First-principles data

[r²SCAN] MgGaSiAs3 (Cc): r2SCAN electron-phonon coupling constant λ at a doping of 0.1 holes per atom = 0.45, r2SCAN ωln for hole doping of 0.1 per atom = 12.7 meV, r2SCAN superconducting transition temperature from anisotropic theory with 0.1 holes per atom = 1.0 K, r2SCAN superconducting transition temperature at a doping of 0.1 holes per atom = 0.9 K
[r²SCAN] 2H β-GaSe: r2SCAN electron-phonon coupling constant λ at a doping of 0.1 holes per atom = 0.46, r2SCAN ωln for hole doping of 0.1 per atom = 9.6 meV, r2SCAN superconducting transition temperature from anisotropic theory with 0.1 holes per atom = 1.0 K, r2SCAN superconducting transition temperature at a doping of 0.1 holes per atom = 0.8 K
[r²SCAN] MgHg2Cd2Se5 (I-4m2): r2SCAN electron-phonon coupling constant λ at a doping of 0.1 holes per atom = 0.23, r2SCAN ωln for hole doping of 0.1 per atom = 5.3 meV, r2SCAN superconducting transition temperature from anisotropic theory with 0.1 holes per atom = 0.0 K, r2SCAN superconducting transition temperature at a doping of 0.1 holes per atom = 0.0 K
[r²SCAN] diamond cubic Si (Fd-3m): r2SCAN electron-phonon coupling constant λ at a doping of 0.1 holes per atom = 0.35, r2SCAN ωln for hole doping of 0.1 per atom = 31.8 meV, r2SCAN superconducting transition temperature from anisotropic theory with 0.1 holes per atom = 0.5 K, r2SCAN superconducting transition temperature at a doping of 0.1 holes per atom = 0.5 K [experiment: Si (Fd-3m): superconducting temperature = 0.4 K (B-doped)]
[r²SCAN] β′-Mg9Si5: r2SCAN electron-phonon coupling constant λ at a doping of 0.1 holes per atom = 0.56, r2SCAN ωln for hole doping of 0.1 per atom = 17.5 meV, r2SCAN superconducting transition temperature from anisotropic theory with 0.1 holes per atom = 3.7 K, r2SCAN superconducting transition temperature at a doping of 0.1 holes per atom = 3.3 K
[r²SCAN] AgGaSi2P4 (I-42m): r2SCAN electron-phonon coupling constant λ at a doping of 0.1 holes per atom = 0.37, r2SCAN ωln for hole doping of 0.1 per atom = 14.7 meV, r2SCAN superconducting transition temperature from anisotropic theory with 0.1 holes per atom = 0.3 K, r2SCAN superconducting transition temperature at a doping of 0.1 holes per atom = 0.3 K